Computed values

orthorhombic Ta2As (space group Pnnm)
functional: r2SCAN+rVV10, from the optical spectrum
Drude plasma energy ħω_p: 2.81 eV

orthorhombic NaIn2S3 (space group Immm)
functional: r2SCAN+rVV10, from the Fermi surface
average Drude plasma frequency: 3.69 eV

tetragonal TaNb9O (space group P4/mmm)
functional: DFT (r2SCAN)
K0: 186 GPa

tetragonal LiGaS2 (lithium thiogallate) (space group I-42d)
functional: Meep, on r2SCAN with the gap of HSE06
ER of the wire-grid polarizer (WGP) at 193 nm: 38.7 dB
wire-grid polarizer transmittance at 193 nm: 18 %